DFT results

Compound & Space group & Functional & Remark & Formation energy per atom [eV per atom] \\
\hline
LaPd2Sc & P4/mmm & HSE06 hybrid DFT & doubtful: it includes the strain energy of another functional's geometry & -0.93 \\
Au2MgSc & Fm-3m & DFT (PBEsol) & - & -0.76 \\
Be3Cr4Ru8Sn & Pm-3m & HSE06 hybrid DFT & doubtful: it includes the strain energy of another functional's geometry & -0.02 \\
Al2GaPSb2 & Imm2 & DFT (PBEsol) & - & -0.20 \\
B3Hf3N2Zr3 & Cm & PET-OMat-S (machine-learned potential) & - & -1.00 \\
CdMg2Se5Zn2 & R3m & SevenNet-0 (machine-learned potential) & - & -0.90 \\
Ge4Hf4NbV & P4/m & r2SCAN meta-GGA & - & -0.69 \\
S5Ta2TeW & Cm & rev-vdW-DF2 & - & -0.91 \\
LuO3V perovskite & - & HSE06 hybrid DFT & doubtful: it includes the strain energy of another functional's geometry & -3.25 \\
Cd3Pd6Pt2Zn & I4mm & PET-OMat-S (machine-learned potential) & - & -0.29 \\
Au16Pd3PtU4 & P-43m & r2SCAN meta-GGA & doubtful: it includes the strain energy of another functional's geometry & -0.28 \\
HfTiRu & Cmcm & LAK & doubtful: it includes the strain energy of another functional's geometry & -0.51 \\
SrRhGa3 & I4mm & PET-MAD-S 1.6 (machine-learned potential) & - & -0.60 \\
BiO12Ra2Sb3 & C2 & DFT (PBEsol) & - & -1.84 \\
GeNiV & P2_1/m & N12 & doubtful: it includes the strain energy of another functional's geometry & -0.47 \\
Nb4VW3 & Cmmm & HSE06 hybrid DFT & - & 0.00 \\